First-principles data

β-Si3N4(0001) with NH2 and NH coverages of 6.0 and 6.0 nm⁻², band of the bend of NH bonded to two Si (the 2nd highest in wavenumber of 3 such; one mode per cell) at the reacting site after the step N-H* + SiMe2(NMe2)2 → N-SiMe2(NMe2)* + HNMe2, 1.5 nm² cell / GGA-PBEsol (remark: such values missed their lab check in r2SCAN+rVV10; the product may have lower forms) / harmonic wavenumber: 1184 cm-1
antiferroelectric lead zirconate, Cd atom occupying a Pb lattice site (CdPb), on the 4h site with 8 O neighbours at a mean 2.73 Å / r²SCAN with HSE06 band edges (remark: may be too deep; such peaks were too low in GaN) / emission peak if radiative (hole capture at charge -2): 1.83 eV
wurtzite AlN [P63mc], Ge on Al's site next to a vacancy of N, in its lowest form at each charge / HSE (remark: its two charges lie on unlike sites or axes; not checked against measurements) / transition level above valence band (+1/0): 3.43 eV / pressure coefficient of the transition level's height above the valence band (+1/0): 4 meV/GPa / pressure coefficient of the transition level's depth below the conduction band (+1/0): 39 meV/GPa
short-circuited SrVO3/PbZr0.5Ti0.5O3/SrVO3 (001) capacitor with a tetragonal P4mm film and VO2-terminated electrodes, 17 cation planes thick, ending in PbO, ordered alloy, cubic perovskite SrVO3 strained to fit the film, abrupt single-domain model, planes counted from the interface that the polarization points away from / r²SCAN+rVV10 (remark: not checked against measurements) / mean cation Bader charge in cation plane 1: 1.45 e / mean cation Bader charge in cation plane 2: 2.46 e / mean cation Bader charge in cation plane 3: 1.40 e / mean cation Bader charge in cation plane 4: 2.46 e / mean cation Bader charge in cation plane 5: 1.40 e / mean cation Bader charge in cation plane 6: 2.46 e
adsorption structure of TiI4 on unterminated cubic TaN(100), distorted, coverage 0.65 per nm², intact / r²SCAN+rVV10 (remark: this method missed its lab check; distant slab atoms move, so it may depend on the cell's size; the thin slab distorts; the surface is metastable, as it has a lower form) / adsorption energy (negative if bound): -5.43 eV
pristine (100) surface of TiN, tetrakis(dimethylamido)molybdenum adsorbed on a full inhibitor layer of bis(dimethylamino)dimethylsilane (bound by SiMe2(NMe2)2 → SiC4H12N* + C2H6N*; 1.1 per nm²), 1.78 nm² cell / transition-state theory on rev-vdW-DF2//r²SCAN+rVV10 (remark: not checked against measurements; its electronic state is in doubt; with estimated vibrations) / log10 of the rate constant of molecular desorption in s⁻¹ (150 °C): 12.7
substitutional Cl on the O site in amorphous In-Ga-O (In:Ga = 1:1), at an O site originally bonded to Ga at 1.85 Å, Ga at 1.88 Å, Ga at 2.04 Å / HSE06 (relaxed in HSE06) (remark: a learned potential made the glass; not checked against measurements; one site in one model) / reaction energy of filling the O vacancy (negative if favourable) (from ½Cl2, charge 0 when empty and +1 when filled, Fermi level at the conduction band minimum): -1.78 eV / reaction energy of filling the O vacancy (negative if favourable) (from ½Cl2, charge +2 when empty and +1 when filled, Fermi level at the conduction band minimum): -1.61 eV
ordered Hf0.5Zr0.5O2 [Pc], Ga atom occupying a Hf lattice site (GaHf), polar orthorhombic phase, Hf and Zr in alternate (001) planes, charge +1, spin 1, about C1 symmetry, nucleus: Ga with 5 O at 1.90 to 2.04 Å, part of the defect, 2.01 Å from the atom with the most spin / DD-PBE0 on HSE06 geometries (remark: a lower, rearranged state exists; the isotropic part lacks core polarization) / isotropic ⁶⁹Ga hyperfine coupling a: -48.3 MHz / axial ⁶⁹Ga hyperfine coupling b (A∥ = a + 2b): -0.62 MHz
atomic F adsorbed on Rh(211) / optB88-vdW//rev-vdW-DF2 (remark: the same calculation in rev-vdW-DF2 missed its lab check) / adsorption energy (negative if bound): -4.28 eV / formation energy (against HF(g) and H2(g)): -0.49 eV
O2 molecule at an interstitial site in amorphous InGaZnO with an In:Ga:Zn ratio of 2:1:1, at a site beside a void where it rests at charge 0 as a triplet O2 molecule, with O bonded to In at 2.61 Å, and O bonded to Zn at 2.30 Å / HSE06 (relaxed in HSE06) (remark: a learned potential made the glass; not checked against measurements, and a related check on crystals missed; one site in one model; includes a lasting rearrangement of the glass) / transition level below conduction band (0/-2): 0.87 eV / transition level below conduction band (0/-1): 1.04 eV / transition level below conduction band (-1/-2): 0.69 eV
diamond cubic silicon [Fd-3m], Al interstitial defect (Al(i)) / DD-RSH-CAM (remark: a further charge may be stable; a charge may not be stable; a lower state may be missing; this method missed its lab check) / highest stable charge: 2 e
α-quartz silica [P3_221], O–C complex (O(i)–C(Si)), charge +1, spin 1/2, about C1 symmetry, nucleus: Si with 4 O at 1.59 to 1.71 Å, 2.44 Å from the atom with the most spin / r²SCAN on HSE06 geometries / net spin on the atom (in its Voronoi cell): 0.004 electrons
amorphous WO3 surface (4.1 OH nm⁻²) representing the native oxide on W compared with the amorphous HfO2 surface (6.7 OH nm⁻²), initial uptake of MoO2Cl2 after the inhibitor butanethiol (100 Pa; a layer with a one-molecule gap in each cell wherever it stays), precursor at 10 Pa / transition-state theory on ωB97M-V//r²SCAN+rVV10 (no better than guessing on published processes) (remark: r2SCAN+rVV10 missed its lab check on sticking probabilities; first steps on ideal surfaces, not a film's selectivity; one patch of a glass that a learned potential made; the limits are for a further step that takes 1 s or no time; this approach missed its lab check on selectivity; uptake on oxidised W is rough) / lower limit of log10 of the uptake rate on oxidised W over that on HfO2 (250 °C): -3.0 / upper limit of log10 of the uptake rate on oxidised W over that on HfO2 (250 °C): -1.9
La,Al-codoped polar orthorhombic (Pca2_1) ZrO2 with La on 6.25% and Al on 6.25% of the cation sites and compensating vacancies on 3.12% of the O sites, stress-free, one quasi-random Zr28La2Al2O62 cell / r²SCAN+rVV10 (remark: the polar phase is strongly distorted) / mean Bader charge of La: 2.14 e / mean Bader charge of Zr: 2.68 e / mean Bader charge of Al: 2.58 e / mean Bader charge of O: -1.36 e
an isolated pair of neutral Cl and Ga atoms, lowest electronic state found, classical scattering by the repulsive part of the potential, by centre-of-mass energy / scalar-relativistic PBE0 (remark: not checked against measurements) / momentum-transfer cross section (at 100 eV): 3.35 Å² / momentum-transfer cross section (at 300 eV): 1.94 Å² / momentum-transfer cross section (at 1000 eV): 1.01 Å² / momentum-transfer cross section (at 3000 eV): 0.482 Å²
gas-phase dissociative ionization e⁻ + C3H8 → iPr + H⁺ + 2 e⁻, parent molecule: propane / r²SCAN-D4//ωB97X-D3(BJ) / thermochemical threshold energy at 0 K: 17.49 eV